1. Mn3RhTe8, 2D form: GGA-PBEsol electronic density of states near the Fermi level (within about 0.4 eV) 0.450 states/eV per atom, spin polarization near the Fermi level -14.62 %, largest atomic spin magnetic moment 2.775 μB
2. CaIr2NbTi [I-4m2, No. 119], Sc dopant on a Ca site (Sc_Ca), 1/5 substitution: r²SCAN electronic density of states near the Fermi level (within about 0.4 eV) 0.617 states/eV per atom
3. CrIr3 [Pm-3m], In substituting for Cr, 1 in 8: vdW-DF-cx electronic density of states near the Fermi level (within about 0.4 eV) 0.804 states/eV per atom, spin polarization near the Fermi level 28.38 %, net spin magnetisation per cell 6.987 μB, largest atomic spin magnetic moment 1.754 μB
4. Ca2In3Rh [P6_3/mmc, No. 194], neutral In self-interstitial (In_i), periodic cell with 36 atoms: DFT-LDA electronic density of states near the Fermi level (within about 0.4 eV) 0.456 states/eV per atom
5. Ga8La2Ni [Cmmm, No. 65]: HSE electronic density of states near the Fermi level (within about 0.4 eV) 0.343 states/eV per atom
6. Pt2Si2Zn [C2/m, No. 12], Ge dopant on a Si site (Ge_Si), Ge doping level: 25%: AM05 electronic density of states near the Fermi level (within about 0.4 eV) 0.276 states/eV per atom
7. Al4N2PAs [P3m1]: r²SCAN electronic density of states near the Fermi level (within about 0.4 eV) 0.034 states/eV per atom
8. C6HfTa5 [P4/mmm, No. 123], neutral C vacancy defect (Vac_C) (site 2 of 4), periodic cell with 48 atoms: r²SCAN electronic density of states near the Fermi level (within about 0.4 eV) 0.291 states/eV per atom